DFT results

Rh₂CdSi (P4/mmm, tetragonal) was studied in r²SCAN, where its formation energy equals -0.6 eV/atom.

Eu₃InO (Pm-3m, cubic) was studied in r²SCAN, where its formation energy equals -1.5 eV/atom.